rev-vdW-DF2 run on dissociation of adsorbed AlH(CH3)2I into AlH(CH3)2* and I* on Al-terminated Al3Ti(110) (remark: this method puts whole depositions too far uphill; a bond is so stretched that an adsorbate may be little more than its pieces) finished: reaction energy (each species adsorbed separately) = 0.02 eV